Computed values

Q: What does r2SCAN give for the (11-21) face of Au₂AgMg₃Y₃ in P-62m, #189 (a half layer of MgAg termination above Y)?
A: The electron work function is 3.6 eV.

Task: estimate the r2SCAN result for the (100) face of InCu₂La₂ in P4/mbm, #127 (La termination above Cu).
Answer: outward displacement of the outermost La atoms relative to the slab centre -0.18 Å

Task: estimate the r2SCAN with HSE06 band edges result for Cl on S's site in Sr2P2S6 in P21/c (site 4e at 0.36 0.5 0.26, in the growth that favours it most) (remark: further charges may be stable).
Answer: formation energy with the Fermi level at midgap 1.55 eV

Q: What does r2SCAN with HSE06 band edges give for a missing Cl atom in MoDyO₄Cl in C2/m, #12 (remark: further charges may be stable; 4f levels left out)?
A: The ε(+1/0) − Ev is 2.51 eV and the Ec − ε(+1/0) is 1.29 eV.

Q: What does HSE06 give for the (110) surface of Ga4As3P in P-43m (ending in Ga2AsP over Ga2As2, from the bulk band edges)?
A: The ionisation energy is 5.4 eV.

Task: estimate the r2SCAN result for B on Si's site next to N on O's site in alpha-quartz SiO2 in P3221 (remark: B_Si–N_O(+2) has rearranged away from the named sites; the host may rearrange around B_Si–N_O(+2)).
Answer: ε(+2/+1) − Ev -0.73 eV

Q: What does r2SCAN give for the (110) face of CoFe in Fd-3m, #227 (CoFe termination above CoFe)?
A: The electron work function is 4.8 eV.

Q: What does r2SCAN+rVV10 give for the (110) face of TmSb in Fm-3m, #225 (a half layer of TmSb termination above TmSb)?
A: The electron work function is 4.2 eV.

Task: estimate the HSE06 result for the (110) face of AlCaB₃O₇ in Cmme, #67 (a half layer of BO termination above O, from the bulk band edges).
Answer: ionisation energy 9.1 eV

Q: What does r2SCAN give for a self-trapped hole in IrSiS in P21/c (remark: no self-trapped carrier was found)?
A: The polaron binding energy is 0.00 eV.

Task: estimate the r2SCAN+rVV10 with HSE06 band edges result for Br incorporated on the Se sublattice in PdSe₂ in P2₁/c, #14 (growth conditions giving the lowest defect formation energy) (remark: further charges may be stable).
Answer: formation energy with the Fermi level at midgap 1.57 eV

Q: What does HSE06 give for antisite S on the Si sublattice in Ga₂SiS in I-42d, #122 (remark: further charges may be stable)?
A: The ε(+2/0) − Ev is 1.50 eV and the Ec − ε(+2/0) is 0.61 eV.

Task: estimate the r2SCAN+U result for the (10-14) face of 9R-MnBaO₃ (a half layer of O termination above Mn).
Answer: ESS − EV (filled surface states) 0.33 eV, bulk CBM minus lowest unoccupied surface-state energy 0.15 eV and half the trace of the surface stress tensor (tensile positive) 0.9 N/m

Task: estimate the HSE06 result for Mg incorporated on the Na sublattice in Suzuki phase CdNa₆Cl₈ (remark: further charges may be stable).
Answer: ε(+1/−1) − Ev 4.85 eV and Ec − ε(+1/−1) 0.75 eV

Q: What does r2SCAN+rVV10 give for the (112) surface of Ag2CdSnSe2S2 in Fmm2 (ending in Ag2CdSnSe2S2 over Ag2CdSnSe2S2, from the bulk band edges)?
A: The electron affinity χ is 5.5 eV.

Task: estimate the r2SCAN result for the (001) face of double perovskite ReNiSr₂O₆ (a half layer of Sr₂O₂ termination above NiReO₄).
Answer: surface energy 1.2 J/m^2

Task: estimate the HSE06 result for Mg on In's site in InAlP2 in I-42d.
Answer: ε(0/−1) − Ev 0.05 eV and Ec − ε(0/−1) 2.30 eV

Q: What does r2SCAN+rVV10 with HSE06 band edges give for Dy incorporated on the Cd sublattice in wurtzite CdS (growth conditions giving the lowest defect formation energy) (remark: further charges may be stable)?
A: The formation energy with the Fermi level at midgap is 0.30 eV.

Q: What does r2SCAN give for the (0001) face of Rh₃Er₂Si in R-3m, #166 (a half layer of Si termination above Er)?
A: The half the trace of the surface stress tensor (tensile positive) is 3.2 N/m.

Task: estimate the r2SCAN+rVV10 with HSE06 band edges result for Mg incorporated on the Tb sublattice in TbKS₂ in R-3m, #166.
Answer: ZPL (e⁻ capture at q = 0) 2.57 eV, Franck–Condon shift for electron capture at charge 0 0.89 eV, average vibrational quantum for electron capture by a centre of charge 0 26 meV, lower bound on the Huang–Rhys factor S for electron capture in charge state 0 34.8, classical nonradiative multiphonon (NMP) barrier for electron capture in charge state 0 0.79 eV and peak emission energy Eem for electron capture at charge 0 (if radiative) 1.68 eV

Task: estimate the r2SCAN result for the (01-12) face of ordered ScTe₀.₅Se₀.₅ in R3m, #160 (Te termination above Sc and, on the other side, Sc termination above Se, Sc and Te).
Answer: mean E_surf 0.72 J/m^2 and mean tensile surface stress averaged over in-plane directions 0.4 N/m

Q: What does r2SCAN+rVV10 give for the (100) face of BiPd₂La₂ in P4/mbm, #127 (La termination above Pd)?
A: The electron work function is 2.7 eV.

Task: estimate the r2SCAN with HSE06 band edges result for interstitial Sr in SrY2O4 in Fd-3m (remark: further charges may be stable).
Answer: number of unpaired electrons in the +2 charge state 0.00 and number of unpaired electrons in the +1 charge state 1

Q: What does HSE06 give for the (21-30) face of ReMg₃H₇ in P6₃/mmc, #194 (a half layer of H termination above 2 H (out of Mg₂H₃), Mg₂H (out of Mg₂H₃), a half layer of H and Mg₂Re₂, from the bulk band edges)?
A: The electron affinity χ is 1.7 eV.